When RhAu (P4/mmm, tetragonal) is calculated with LDA (VWN) (remark: doubtful: it includes the strain energy of another functional's geometry), the ΔE_mix vs. Fm3̄m Au and Fm3̄m Rh is 249.0 meV/atom.